{"compound": "a-InGaZnO4 at a low density of 5.24 g/cm³", "system": "O atom (bonded to 3 In and 1 Zn; 3.86 Å from the defect) at interstitial H (charge -1; as H on metal; nearest metals Zn at 1.6 Å, Zn at 2.6 Å, Ga at 2.7 Å, Zn at 3.1 Å and In at 3.1 Å)", "method": "r²SCAN", "remark": "such values missed their lab check; a learned potential made the glass; usually not the lowest form at this charge; the sign means little, as η is near 1", "¹⁷O quadrupole coupling constant (C_Q) [MHz]": 2.53, "ηQ": 0.97}